Simulation summary

When Au₂CaSrAs₂ (P6̄2m) is calculated with r2SCAN+rVV10, the modulus of rigidity is 27 GPa and the Young's modulus is 71 GPa. When ZrCuYS₄ (Imma) is calculated with r²SCAN, the modulus of rigidity is 35 GPa and the Young's modulus is 91 GPa. When Na₂TeI₆ (Fddd) is calculated with r2SCAN+rVV10, the modulus of rigidity is 5 GPa and the Young's modulus is 14 GPa. We ran r²SCAN on AgZn2AlO4 (I-42m) and found that its modulus of rigidity is 33 GPa and its Young's modulus is 92 GPa.